First-principles data

When a Ge atom (bonded to 1 H at 1.62 Å and 3 Ge at 2.44 Å; bonded to the added H; 3.9 Å into the Ge from the interface) at interstitial H (charge -1; 5.0 Å into the Ge from the interface) in a stack of Ge(001)–GeO2 interface is calculated with HSE06 hybrid DFT (remark: one small model of the interface), the ground-state IAO charge of Ge is 0.06 e.